First-principles data

compound	space group	system	functional	result	measured
NaRbSeO₄	I-4	-	hybrid DFT (HSE06)	ρ_calc 2.691 g/cm^3; mean nearest-neighbour distance 1.915 Å; lattice parameter a 6.057 Å; c 8.460 Å; average of the 4 shortest interatomic distances from the Rb site 2.897 Å	-
CrMo₄ intermetallic	R-3m	-	DFT (r2SCAN)	ρ_calc 9.742 g/cm^3; mean nearest-neighbour distance 2.669 Å; lattice parameter a 4.383 Å; c 13.40 Å; average of the 8 shortest interatomic distances from the Cr site 2.677 Å	-
cesium lanthanum bismuth telluride (Cs₂LaBiTe₄)	P2/m	-	DFT (r2SCAN)	ρ_calc 5.452 g/cm^3; mean nearest-neighbour distance 3.367 Å; lattice parameter a 8.158 Å; b-axis length 4.704 Å; c 9.327 Å; β (conventional cell) 106.9 degrees	-
B1 zinc oxide	-	uniaxial [001] strain of +0.75%	DFT (r2SCAN)	ρ_calc 6.888 g/cm^3; mean nearest-neighbour distance 2.133 Å; shortest Zn nearest-neighbour distance 2.133 Å; d_max from Zn to its first coordination shell 2.155 Å; mean strain normal to the load axis -0.277 %	unstrained ZnO (rock salt, Fm-3m): density 6.91 g/cm³
Mn₅FeAl₃ intermetallic	Fmm2	-	DFT-PBEsol	ρ_calc 6.810 g/cm^3; mean nearest-neighbour distance 2.379 Å; lattice parameter a 3.874 Å; b-axis length 11.62 Å; c 8.915 Å; average bond length from Mn to its 8 closest atoms 2.420 Å	-
potassium hexafluorozirconate	P-31m	-	DFT (r2SCAN)	ρ_calc 2.881 g/cm^3; mean nearest-neighbour distance 2.158 Å; lattice parameter a 6.157 Å; c 4.976 Å; average of the 6 shortest interatomic distances from the K site 2.638 Å	K2ZrF6 (C2/c): density 3.58 g/cm³ (293 K)
AlLa2Y	P4/mmm	-	DFT-PBEsol	ρ_calc 5.630 g/cm^3; mean nearest-neighbour distance 3.353 Å; lattice parameter a 5.487 Å; c 3.857 Å; average of the 14 shortest interatomic distances from the Al site 3.576 Å	-
lithium hydrogen selenide	R3m	-	DFT-PBEsol	ρ_calc 3.159 g/cm^3; mean nearest-neighbour distance 1.826 Å; lattice parameter a 4.232 Å; c 8.838 Å; average of the 3 shortest interatomic distances from the Li site 2.486 Å	-